Simulation summary

We ran r2SCAN meta-GGA on interfacial P in the Cu(111)/N-TiN(111) coincidence interface (N-terminated TiN) (most stable site, one solute atom per 0.66 nm², matched at 4:3 surface cells, rotated by 30°, TiN strained by -2.4% and -2.4%) (remark: an idealized interface, with no sites tried inside the TiN) and found that its nearest N neighbor distance of the P solute is 1.72 angstrom, its Q_Bader(P solute) is 0.30 e and its Voronoi volume of the P solute is 10.2 Å³.